GGA-PBEsol gives monoclinic cesium hydrosulfide in No. 11 (on the lattice of RbHS) (remark: without LO-TO splitting) a top optical phonon of 2569 cm-1.

GGA-PBEsol gives monoclinic Na2Al2OSe3 in No. 5 (remark: without LO-TO splitting) a top optical phonon of 761 cm-1.